DFT results

When W at the grain boundary of a Σ7 (321)[-111] symmetric tilt bicrystal of fcc Rh (boundary loaded with 1.23 solute atoms per nm²) is calculated with DFT-r2SCAN (remark: this method missed its lab check; the solute's site lies off the boundary plane), the most negative segregation energy among the sites, from the most stable site in bulk Rh (negative = attractive) is -0.01 eV.